| Crystal | Case | Method | Remark | Result |
|---|---|---|---|---|
| amorphous In-Ga-Zn-O (In:Ga:Zn = 3:2:1) | In atom (neighbours O at 2.07, 2.17, 2.18 and 2.28 Å; H at 1.75 Å; nearest metal Ga at 3.22 Å; 1.75 Å from the defect) at interstitial H (charge -1; as H on metal; nearest metals In at 1.8 Å, Ga at 2.5 Å, Zn at 2.7 Å, In at 3.0 Å and Ga at 3.1 Å) | HSE06 on r2SCAN geometries | such values missed their lab check, which had only other elements; a learned potential made the glass; usually not the lowest form at this charge | QCC C_Q for In-115 -458 MHz; η (EFG) 0.38 |
| amorphous InZnO_x (In/Zn = 2/1) | In atom (bonded to 4 O; to 5 O without the defect; 3.18 Å from the defect) at interstitial H (charge -1; as a hydroxyl; nearest metals Zn at 2.4 Å, In at 2.5 Å, Zn at 2.6 Å, In at 2.8 Å and In at 3.1 Å) | LAK on r2SCAN geometries | such values missed their lab check, which had only other elements; a learned potential made the glass; metals trap two of the electrons, and in HSE06 such forms are almost never as stable as charge +1; includes a lasting rearrangement of the glass | QCC C_Q for In-115 -191 MHz |
| amorphous InGaO_x (In/Ga = 3/1) | In atom (bonded to 5 O; 2.76 Å from the defect) at an O vacancy (charge 0; the missing O was bonded to 3 In and 1 Ga; nearest metals In at 1.5 Å, In at 2.4 Å, Ga at 2.5 Å, In at 2.6 Å and In at 2.8 Å) | HSE06 on r2SCAN geometries | such values missed their lab check, which had only other elements; a learned potential made the glass; it may ionize in a larger cell; includes a lasting rearrangement of the glass; the sign means little, as η is near 1 | QCC C_Q for In-115 -145 MHz |